Calculated properties

C15 CaPt2 (Fd-3m) | r²SCAN with the coupling to phonons | linear specific heat coefficient at the r2SCAN level: 7.66 mJ/(mol K²)
Tl₃MnO₆ (R3̄, no. 148) | r2SCAN meta-GGA | K_0: 131 GPa